{"compound": "bare (0001) face of beta-Si3N4", "system": "surface N atom (bonded to 2 Si, and to Si of the adsorbate; 0.2 Å below the adsorbate-free surface's top heavy atom) beside reacted SiF4 (split into F3Si (on N and Si) and F (on Si)), coverage = 0.67/nm2", "method": "HSE06 ΔSCF on r2SCAN+rVV10 geometries", "remark": "its lab check passed, but had no case like this; the surface is metastable, as it has a lower form; other products may be lower", "N 1s BE (vs. E_vac of the adsorbate-free surface, one-point calibration to experiment) [eV]": 404.24, "N 1s relative binding energy (substrate line set to zero) [eV]": 1.58}